(2×1)-reconstructed Ge(100) surface with each dimer atom capped by a single H, loss peak (mostly the Ge-H stretch of GeH bonded to three Ge) in the infrared difference spectrum (after less before, reacting groups only, field normal to the surface, 20 cm-1 line width) of the step Ge-H* + Hf(NEtMe)4 → Ge-NEtMe* + HfH(NEtMe)3, cell area 1.3 nm²
functional: r2SCAN+rVV10
remark: not checked against measurements; the product may have lower forms
IR int. loss (normalized per cell, height-matched single line): 28 km/mol

bare Mo(110), loss peak (mostly the C-H stretch of CH3 bonded to N; the lower in wavenumber of 2 such) in the infrared difference spectrum (after less before, reacting groups only, field normal to the surface, 20 cm-1 line width) of the step NMe2* → MeN=CH2* + H* (earlier: NMe2 is adsorbed alone), 1.1 nm² cell
functional: r2SCAN+rVV10
remark: not checked against measurements; the product may have lower forms
IR int. loss (normalized per cell, height-matched single line): 13 km/mol

Q³ α-cristobalite SiO2(101) surface (4.9 SiOH nm⁻²), loss peak (mostly the O-H stretch of OH bonded to Hf; the higher in wavenumber of 2 such) in the infrared difference spectrum (after less before, reacting groups only, field normal to the surface, 20 cm-1 line width) of the step Hf-O-H* + ZnEt2 → Hf-O-ZnEt* + C2H6 (earlier: HfCl4 binds at O-H and loses Cl as HCl, then H2O replaces the grafted group's Cl with OH, releasing HCl (three times)), cell area 1.6 nm²
functional: r2SCAN+rVV10
remark: not checked against measurements; the product may have lower forms
IR int. loss (normalized per cell, height-matched single line): 100 km/mol